DFT results

Q: What does DFT-PBEsol give for MgCu (P4mm)?
A: The formation energy is -0.04 eV atom⁻¹.

Q: What does revPBE give for ZrRuNiSi2 (I-4m2)?
A: The formation energy is -0.77 eV atom⁻¹.

Q: What does DFT-PBEsol give for Ti2VCN2 (P3m1) (remark: doubtful: it includes the strain energy of another functional's geometry)?
A: The formation energy is -1.38 eV atom⁻¹.

Task: estimate the MACE-MPA-0 (machine-learned potential) result for CaZrSi2 (Amm2).
Answer: formation energy -0.57 eV atom⁻¹